Computed values

formula, symmetry, case, theory, ΔE_f [eV atom⁻¹]
Zr0.233Y0.767Si, Cmcm, random alloy, r2SCAN, -0.88